Compound & Space group & Theory & Remark & Energy of formation [eV per atom] \\
\hline
Mg2SeTe & P4/mmm & rMS-RPBEl & - & -0.99 \\
monoclinic Ti$_4$NbWAl$_6$ & C2/m, monoclinic & r²SCAN & - & -0.38 \\
rhombohedral CaRhCl$_6$ & R$\bar{3}$m, rhombohedral & PBEsol & - & -1.20 \\
monoclinic Mg$_2$Se$_3$S & Pm, monoclinic & r2SCAN+D4 & doubtful: it includes the strain energy of another functional's geometry & -0.93 \\